According to r²SCAN, a (11-20) slab of InCdSbS (No. 160) (6.6 Å thick film) has a calculated E_gap of 1.45 eV.

According to r²SCAN, a neutral vacancy on the oxygen sublattice (V_O) (next to 1 Ga, 1 Sb and 1 Ta) in TaGa2SbO8 (No. 65) (periodic cell with 24 atoms) has an average outward movement of the atoms coordinating the defect site of -0.009 Å and a maximum host-atom displacement Δr_max of 0.446 Å.

According to r2SCAN+rVV10, a neutral vacancy on the nitrogen sublattice (V_N) in HfZnN2 (No. 122) (periodic cell with 32 atoms) has a total magnetization of the cell of 1 μB and a largest single-site spin moment (m_max) of 0.052 μB.

At the BEEF-vdW level, substitutional ruthenium on the iron site (Ru_Fe) in FeCuI4 (No. 5) (on 1 of 6 sublattice sites) (remark: doubtful: a missing or small moment may come from starting with too little spin, or none) shows a total magnetization of the cell of 3.999 μB.

At the GGA-PBEsol level, Ga substituting for Cd in CdZn2S3 (Imm2) (1 in 5) shows a substitution energy E_sub of 1.09 eV.

At the PET-MAD-S 1.6 (machine-learned potential) level, FrLuS2 (R-3m) shows a ΔHf of -2.00 eV/atom.

According to MACE-MPA-0 (machine-learned potential), TaTl2KSe4 (No. 121) has a ΔHf of -0.79 eV/atom.

At the r2SCAN+SOC level, a neutral vacancy on the zirconium sublattice (V_Zr) (site 1 of 3) in Zr5HfC5 (No. 2) (periodic cell with 33 atoms) shows a near-Fermi-level density of states (DOS, window half-width ≈ 0.4 eV) of 0.308 states/eV per atom.